Simulation summary

- amorphous In-Ga oxide (In:Ga = 1:5), defect-free, quenched sample 3: HSE06 ΔSCF on r2SCAN geometries (remark: such values missed their lab check; a learned potential made the glass) change in the mean binding-energy difference O 1s less In 3d (relative to crystalline In2O3) 0.40 eV, change in the mean binding-energy difference O 1s less Ga 2p (relative to crystalline β-Ga2O3) -0.11 eV
- amorphous In-Ga mixed oxide with a molar In-to-Ga ratio of 1:2, defect-free, quenched sample 6: LAK ΔSCF on r2SCAN geometries (remark: such values missed their lab check; a learned potential made the glass) change in the mean binding-energy difference O 1s less In 3d (relative to crystalline In2O3) 0.32 eV, change in the mean binding-energy difference O 1s less Ga 2p (relative to crystalline β-Ga2O3) -0.16 eV
- a-InGaZnO (In:Ga:Zn = 4:1:1), defect-free, quenched sample 5: r2SCAN ΔSCF (remark: such values missed their lab check; a learned potential made the glass) change in the mean binding-energy difference O 1s less In 3d (relative to crystalline In2O3) -0.05 eV, change in the mean binding-energy difference O 1s less Ga 2p (relative to crystalline β-Ga2O3) -0.37 eV, change in the mean binding-energy difference O 1s less Zn 2p (relative to crystalline ZnO) -0.52 eV
- amorphous In-Zn mixed oxide with a molar In-to-Zn ratio of 1:5, defect-free, quenched sample 5: HSE06 ΔSCF on r2SCAN geometries (remark: such values missed their lab check; a learned potential made the glass) change in the mean binding-energy difference O 1s less In 3d (relative to crystalline In2O3) -0.04 eV, change in the mean binding-energy difference O 1s less Zn 2p (relative to crystalline ZnO) -0.41 eV
- amorphous In-Zn mixed oxide with a molar In-to-Zn ratio of 5:1, defect-free: LAK ΔSCF on r2SCAN geometries (remark: such values missed their lab check; a learned potential made the glass) change in the mean binding-energy difference O 1s less In 3d (relative to crystalline In2O3, mean over 7 quenched samples) -0.16 eV, change in the mean binding-energy difference O 1s less In 3d (relative to crystalline In2O3, lowest of 7 quenched samples) -0.20 eV, change in the mean binding-energy difference O 1s less In 3d (relative to crystalline In2O3, highest of 7 quenched samples) -0.12 eV, scatter (1σ) of the change in the mean binding-energy difference O 1s less In 3d (over 7 quenched samples) 0.03 eV, change in the mean binding-energy difference O 1s less Zn 2p (relative to crystalline ZnO, mean over 7 quenched samples) -0.52 eV, change in the mean binding-energy difference O 1s less Zn 2p (relative to crystalline ZnO, lowest of 7 quenched samples) -0.62 eV